crystal  space group  system  functional  result
YCd2  P6/mmm  -  DFT (PBE)  unit cell dimension a 4.931 angstrom; lattice parameter c 3.499 angstrom; calculated density 7.072 g/cm3; nearest-neighbor distance averaged over all atoms 3.012 angstrom; shortest Y–neighbor distance in the first coordination shell 3.341 angstrom; d<sub>max</sub> from Y to its first coordination shell 3.499 angstrom
CaSc<sub>2</sub>Si<sub>2</sub>O<sub>8</sub>  P-3c1, #165  -0.8% (0001) biaxial strain  DFT (PBE)  unit cell dimension a 5.327 angstrom; lattice parameter c 15.60 angstrom; calculated density 2.721 g/cm3; nearest-neighbor distance averaged over all atoms 1.745 angstrom; shortest Ca–neighbor distance in the first coordination shell 2.425 angstrom; d<sub>max</sub> from Ca to its first coordination shell 2.425 angstrom